Formula  Space group  Theory  Result
hexagonal ZnBaOSe  No. 186  DFT (r2SCAN)  formation energy -1.97 eV per atom
monoclinic neodymium cobalt platinum oxide (Nd$_2$CoPtO$_6$)  No. 14  r²SCAN+U  spin polarisation of a current along its best direction 0.0 %; largest altermagnetic splitting 0.00 eV; mean altermagnetic splitting 0.000 eV; lead of the best altermagnetic order over the best other -2.7 meV per magnetic atom